Formula  System  Method  Remark  Result
amorphous indium-gallium oxide (2:1 In:Ga)  O atom (bonded to 1 In and 3 Ga; 3.34 Å from the defect) at an O vacancy (charge +2; the missing O was bonded to 3 In; nearest metals In at 1.8 Å, In at 2.1 Å, In at 2.5 Å, In at 3.3 Å and Ga at 3.3 Å)  LAK on r2SCAN geometries  such values missed their lab check; a learned potential made the glass; includes a lasting rearrangement of the glass  NQCC C_Q for ¹⁷O 2.40 MHz
amorphous indium-gallium oxide (1:5 In:Ga)  O atom (bonded to 3 Ga; 3.89 Å from the defect) at interstitial H (charge -1; as H on metal; nearest metals Ga at 1.6 Å, Ga at 2.9 Å, In at 3.4 Å, In at 3.4 Å and Ga at 3.5 Å)  r²SCAN  such values missed their lab check; a learned potential made the glass; usually not the lowest form at this charge  NQCC C_Q for ¹⁷O 5.26 MHz; electric-field-gradient (EFG) asymmetry η 0.29
a-In–Ga–Zn–O with cation ratio In:Ga:Zn = 3:2:1  O atom (bonded to 2 In, 1 Ga and 1 Zn at 1.88 to 2.44 Å), defect-free quenched configuration #5  HSE06 on r2SCAN geometries  such values missed their lab check; a learned potential made the glass  NQCC C_Q for ¹⁷O -3.58 MHz
amorphous In-Ga oxide (In:Ga = 1:2)  O atom (bonded to 2 In and 2 Ga; 3.52 Å from the defect) at an O vacancy holding two H (charge +2; as one H on metal and a hydroxyl; the missing O was bonded to 1 In and 2 Ga; nearest metals Ga at 1.9 Å, In at 2.2 Å, Ga at 2.5 Å, Ga at 2.8 Å and Ga at 3.6 Å)  HSE06 on r2SCAN geometries  such values missed their lab check; a learned potential made the glass  NQCC C_Q for ¹⁷O 1.65 MHz
a-In–Ga–Zn–O with cation ratio In:Ga:Zn = 2:3:1  O atom (bonded to 1 In and 2 Ga; 3.14 Å from the defect) at interstitial H (charge -1; as H on metal; nearest metals In at 1.9 Å, In at 2.0 Å, Ga at 3.0 Å, Ga at 3.2 Å and In at 3.4 Å)  r²SCAN  such values missed their lab check; a learned potential made the glass; the structure isn't a minimum in HSE06; usually not the lowest form at this charge  NQCC C_Q for ¹⁷O 5.43 MHz; electric-field-gradient (EFG) asymmetry η 0.20